Simulation summary

## Y6RuSb2 in P-62m, hexagonal, (10-10) surface plane, 14.1 Å thick
WC results
density of states N(E) averaged over approximately EF ± 0.2 eV: 0.985 states/eV per atom